| Formula | Symmetry | Method | Result |
|---|---|---|---|
| trigonal intermetallic Ti3Ni4Ga2 | P-3m1 | DFT-r2SCAN | elastic tensor component C11 281 GPa; elastic tensor component C12 124 GPa; elastic tensor component C13 99.6 GPa; elastic tensor component C33 309 GPa; elastic tensor component C44 27.4 GPa; elastic tensor component C14 -32.3 GPa |
| Nb3VMo8 | Immm | DFT-r2SCAN | elastic tensor component C11 373 GPa; elastic tensor component C12 209 GPa; elastic tensor component C13 148 GPa; elastic tensor component C22 373 GPa; elastic tensor component C23 145 GPa; elastic tensor component C33 418 GPa |
| hexagonal intermetallic Mg15Al | P-6m2 | DFT-r2SCAN | elastic tensor component C11 75.1 GPa; elastic tensor component C12 28.3 GPa; elastic tensor component C13 21.2 GPa; elastic tensor component C33 82.2 GPa; elastic tensor component C44 20.1 GPa |
| rhombohedral intermetallic Sc2Rh4ZnIn | R-3m | DFT-r2SCAN | elastic tensor component C11 269 GPa; elastic tensor component C12 119 GPa; elastic tensor component C13 112 GPa; elastic tensor component C33 274 GPa; elastic tensor component C44 67.8 GPa; elastic tensor component C14 -9.2 GPa |